When GaN(0001), with NH2 on three in four of the top Ga atoms and NH3 on the rest, after adsorbing 7.6 HF per nm² (1.05 nm² cell) is calculated with r²SCAN+rVV10 (remark: from a provisional projection; the polar slab has an unscreened field), the mean H-N ICOHP (added H bonded to 1 N) is -8.58 eV and the mean H-N bond order ICOBI (added H bonded to 1 N) is 0.83.